Calculated properties

Q: What does r²SCAN+U give for βII-lithium iron silicate (T = 600 K)?
A: The median phonon mean free path for heat conduction is 23 nm, the median speed of heat-carrying phonons is 3.3 km s⁻¹ and the κ-weighted median phonon relaxation time is 5.6 ps.